DFT results

| Crystal | Space group | Functional | Result |
|---|---|---|---|
| Ba3Zn5Sc2O11 | F-43m, #216 | r²SCAN | rate of change of the band gap with pressure 15.7 meV/GPa; calculated band gap volume deformation potential -1.80 eV; calculated logarithmic volume derivative of the minimum direct bandgap -1.80 eV; K 114 GPa |
| SrF3 | P21/m | r²SCAN | rate of change of the band gap with pressure -12.3 meV/GPa; calculated band gap volume deformation potential 0.80 eV; calculated logarithmic volume derivative of the minimum direct bandgap 0.35 eV; volume scaling exponent of the magnetic moment 0.32; K 64.7 GPa |
| Rb5Fe3O6 | I-42d, #122 | r2SCAN+U | rate of change of the band gap with pressure 90.4 meV/GPa; calculated band gap volume deformation potential -3.76 eV; calculated logarithmic volume derivative of the minimum direct bandgap -3.53 eV; volume scaling exponent of the magnetic moment 0.07; K 41.6 GPa |
| Ba3In2TeO9 | P-3m1, #164 | r²SCAN | rate of change of the band gap with pressure 40.8 meV/GPa; calculated band gap volume deformation potential -5.41 eV; calculated logarithmic volume derivative of the minimum direct bandgap -5.51 eV; K 133 GPa |
| Cu2ZnSiTeS3 | Cm, #8 | r²SCAN | rate of change of the band gap with pressure 45.4 meV/GPa; calculated band gap volume deformation potential -3.46 eV; calculated logarithmic volume derivative of the minimum direct bandgap -3.58 eV; K 76.3 GPa |
| La2ScTaO7 | Imma, #74 | r²SCAN | rate of change of the band gap with pressure 7.0 meV/GPa; calculated band gap volume deformation potential -1.19 eV; calculated logarithmic volume derivative of the minimum direct bandgap -0.57 eV; K 171 GPa |
| ZrCuSiAs-type LaMnAsO | - | r²SCAN | rate of change of the band gap with pressure -12.0 meV/GPa; calculated band gap volume deformation potential 0.86 eV; calculated logarithmic volume derivative of the minimum direct bandgap 0.86 eV; volume scaling exponent of the magnetic moment 0.33; K 71.9 GPa |
| La5Ir2O12 | C2/m, #12 | r²SCAN | rate of change of the band gap with pressure -1.3 meV/GPa; calculated band gap volume deformation potential 0.18 eV; calculated logarithmic volume derivative of the minimum direct bandgap 0.18 eV; volume scaling exponent of the magnetic moment -0.01; K 139 GPa |